Simulation summary

| crystal | symmetry | system | method | remark | result |
|---|---|---|---|---|---|
| cubic NbRh3 (311) surface | Pm-3m | 3.5 Å slab | PET-OMat-S (machine-learned potential) | - | surface formation energy 2.63 J/m² |
| monoclinic Sr2CuF8 | C2/m | - | DFT-PBEsol | - | formation enthalpy -2.60 eV atom⁻¹ |
| α-cristobalite SiO2 | - | Be at the Si position (BeSi), site fraction 1/8 | DFT-HSE06 | - | ΔE_sub 7.11 eV |
| In5Ga3P4As4 | R3m | neutral P vacancy (site 1 of 4), 48-atom cell | HISS | doubtful | total spin moment m_s of the cell 1 Bohr magnetons |
| Ti2MoCo | Fm-3m | Hf substituting for Ti, 1 in 16 | DFT-HSE06 | - | ΔE_sub 0.36 eV |
| tetragonal Ti5Pt4Pd (110) surface | P4/mmm | 5.9 Å slab | DFT-HSE06 | - | near-Fermi-level density of states (DOS, window half-width ≈ 0.2 eV) 0.742 states/eV per atom |
| orthorhombic YAgSe2 (001) surface | P2_12_12_1 | 13.6 Å slab | DFT-r2SCAN | - | electron affinity (EA) 4.48 eV |
| Bi5SbS4Te5 | Cm | sheet, 1 layer | DFT (LDA) | doubtful: it includes the strain energy of another functional's geometry | formation enthalpy -0.17 eV atom⁻¹ |
| tetragonal Sr2Pd4As3 | I-4m2 | Au at the Pd position (AuPd) (3-fold site), site fraction 1/20 | DFT-PBEsol | - | near-Fermi-level density of states (DOS, window half-width ≈ 0.4 eV) 0.407 states/eV per atom |
| EuPd3 | - | film with its surfaces parallel to the (111) planes, with a thickness of about 7 Å | DFT-r2SCAN | - | near-Fermi-level density of states (DOS, window half-width ≈ 0.2 eV) 1.856 states/eV per atom; degree of spin polarisation around E_F 73.58 %; maximum local spin moment 6.716 Bohr magnetons |
| trigonal InSbSSe2 | P3m1 | - | HSEsol | - | electron effective mass m* 0.16 m₀ |
| monoclinic Ba2Sr6Ca (001) surface | C2/m | 11.9 Å slab | DFT-HSE06 | - | calculated bandgap energy 0.00 eV |